First-principles data

| crystal | space group | case | method | result |
|---|---|---|---|---|
| GaAl3N2P2 | P3m1 | ε_biax = +4.5% in the (0001) plane | vdW-DF2 | energy relative to the unstrained cell 37.91 meV/atom; mean in-plane stress, positive in tension 7.621 GPa |
| LaPt2PdSi2 | P-3m1 | - | PBEsol | lowest optical phonon at the zone centre (negative if imaginary) 90.69 cm⁻¹; resistivity from phonons at 300 K (in the basal plane) 12.22 μΩ cm; resistivity from phonons at 300 K (along c) 144.5 μΩ cm; electron-phonon coupling constant λ 0.459; electrons' mean free path at 300 K 12.51 nm |